DFT results

Within GGA-PBEsol, LaRu2 (Fd-3m) (on the lattice of LaCo2) is found to have an electronic density of states near the Fermi level (within about 0.2 eV) of 1.277 states/eV per atom.
Within HSE, SnSi2Ge3 (Cm) (+1% biaxial strain in the (001) plane) is found to have a calculated min. direct gap of 1.203 eV, a strain energy per atom of 2.253 meV atom⁻¹ and a mean biaxial stress (tension positive) of 1.504 GPa.
Within HSE, Sc2HfN (Immm) (-2.4% biaxial strain in the (001) plane) is found to have an electronic density of states near the Fermi level (within about 0.2 eV) of 0.510 states/eV per atom, an average Fermi velocity of 3.643 10⁵ m/s, a strain energy per atom of 21.42 meV atom⁻¹ and a mean biaxial stress (tension positive) of -8.088 GPa.
B4P3Sb (P3m1) (+1% uniaxial strain along [1-100], other dimensions held) was studied in BEEF-vdW (remark: doubtful: the smearing may have much effect on the result), where its min. optical phonon freq. at Γ (imag. as negative) equals 106.0 cm-1.
Within GGA-PBEsol, LuSc2InN4 (P4/mmm) is found to have a shear modulus (VRH average) of 137.2 GPa, a modulus of elasticity (Hill average) of 333.3 GPa, a C11 of 368.4 GPa, a C12 of 108.5 GPa and a C13 of 107.9 GPa.
Within HSE, Lu2HfO5 (C2/c) is found to have a calculated energy band gap of 6.2 eV.
Within PET-MAD-S 1.6+D3(BJ) (machine-learned potential), RbNa2CuO2 (I4/mmm) is found to have a C11 of 78.31 GPa, a C12 of 23.42 GPa, a C13 of 37.79 GPa, a C33 of 41.48 GPa and a C44 of -5.31 GPa.
CoCu5 (P4/mmm) (+2.25% uniaxial strain along [001], other dimensions held) was studied in TASK, where its net spin moment equals 0.3 μB per atom.
Within HSE, Sr4B2O6BrCl (P3m1) is found to have a me* of 0.50 m0.
Within PET-OMAD-S (machine-learned potential), Y6Ge3SeS2 (C2/m) is found to have a polycrystalline shear wave velocity of 2.848 km s⁻¹ and a Debye temperature from elastic constants of 330.9 K.
Within AM05, V4Mo (R-3m) (at 8 GPa) is found to have a mean atomic volume of 13 Å³/atom.
TiPtGa (P63/mmc) was studied in optB86b-vdW, where its formation energy equals -0.8 eV per atom.
LaPbSbO6 (P312) (at 20 GPa) was studied in DD-r2SCANH, where its calculated energy band gap equals 5.2 eV.
KNaSn2Br6 (R3) was studied in GGA-PBEsol, where its static εr equals 41.
ZrIn2Al (I4/mmm) was studied in HSE, where its mean atomic volume equals 21 Å³/atom.
Within SevenNet-0 (machine-learned potential), CaZn3O4 (Amm2) is found to have a bulk modulus B0 of 102 GPa.
Li4NCl (R-3m) (+1% biaxial strain in the (0001) plane) was studied in PBE0@PBE, where its calculated energy band gap equals 3.6 eV.
Within LDA, nitrogen (N) (P63/mmc) (+3% uniaxial strain along [11-20]) is found to have a min. optical phonon freq. at Γ (imag. as negative) of -61.82 cm-1.
Mo3Ag (P2/m) was studied in AM05, where its mean atomic volume equals 16 Å³/atom.
GaAlBN3 (Imm2) was studied in GGA-PBEsol, where its mean atomic volume equals 9 Å³/atom.
Sr2Ag6AlGa3 (P-6m2) was studied in HSE, where its calculated energy band gap equals 0.0 eV.
Ta4NbMoC3 (P3m1) was studied in MACE-MPA-0 (machine-learned potential), where its formation energy equals -0.5 eV per atom.
Hf2CrIn (P4/mmm) was studied in rev-vdW-DF2, where its mean atomic volume equals 19 Å³/atom.
Mg2AsSbO6 (R-3) was studied in EV93, where its hole effective mass (harmonic mean over directions) equals 1.288 m0.
LiOsCl6 (P-1) was studied in GGA-PBEsol, where its density equals 3.926 g/cc, its mean nearest-neighbour distance equals 2.326 angstrom, its cell length a equals 6.028 angstrom, its lattice constant b equals 6.048 angstrom, its lattice constant c equals 6.478 angstrom and its mean distance between the osmium site and the 6 closest atoms equals 2.296 angstrom.
Within HSE, YAgTe2 (P-421m) is found to have a calculated energy band gap of 1.5 eV.
Within r²SCAN, Mg2ZnSSe2 (Cmc21) is found to have a static εr of 7.
Ba2ScTiO6 (Fm-3m) (on the lattice of Ba2ScSnO6) was studied in HSE, where its electronic density of states near the Fermi level (within about 0.2 eV) equals 0.514 states/eV per atom.
Within r2SCAN+D3(BJ)-ATM, Ti3RuAg4 (P4/mmm) (on the lattice of Ti3RuPd4) is found to have a net spin moment of 0.1 μB per atom.
Within vdW-DF3-opt1, BaHfIrAl (F-43m) (remark: doubtful: the gap is so narrow that the bands may be crossed or inverted) is found to have a calculated energy band gap of 0.1 eV.
Within HSE12s, LuIr (P63/mmc) (+2.4% uniaxial strain along [0001]) is found to have an electronic density of states near the Fermi level (within about 0.2 eV) of 0.393 states/eV per atom, an average Fermi velocity of 4.485 10⁵ m/s, a strain energy per atom of 2.261 meV atom⁻¹ and a σ (uniaxial, tension positive) of 1.888 GPa.
Ba2HfSe4 (I4/mmm) was studied in HSE, where its formation energy equals -2.0 eV per atom.